Sn₂SiGe₃ [#8] | PBE | shortest distance between two atoms other than H: 2.437 Å